| Crystal | Symmetry | Functional | Result |
|---|---|---|---|
| monoclinic C5H8Cl3MnNO | P2_1/c | r2SCAN+rVV10 | electron occupation of the 2p subshell per carbon atom 2.6; DOS-weighted average of E − E_VBM over occupied C 2p states -5.99 eV; electron occupation of the 2p subshell per oxygen atom 5.0; DOS-weighted average of E − E_VBM over occupied O 2p states -5.74 eV; electron occupation of the 3p subshell per chlorine atom 5.7; DOS-weighted average of E − E_VBM over occupied Cl 3p states -2.74 eV |
| tetragonal ordered Zr1.5Ti0.5Pd | P4mm | r2SCAN | Zr 4d contribution to N(EF) in states per eV per Zr atom 0.69; Ti 3d contribution to N(EF) in states per eV per Ti atom 0.82; Pd 4d contribution to N(EF) in states per eV per Pd atom 0.25 |